Computed values

formula & space group & method & remark & result \\
\hline
In$_4$GaPSb$_4$ & R3m & MS-B86bl & - & average DOS within approximately ±0.2 eV of the Fermi level 0.082 states/eV per atom \\
Ag$_2$GeSeTe & P2$_1$/m & LDA & doubtful: it includes the strain energy of another functional's geometry & formation enthalpy 0.02 eV per atom \\
RbBaBO3 & C2/m & GGA-PBEsol & - & conduction-band effective mass 0.56 m_0 \\
Cd$_2$Zn$_2$S$_3$Se & Amm2 & vdW-DF3-opt2 & doubtful: it includes the strain energy of another functional's geometry & formation enthalpy -0.76 eV per atom \\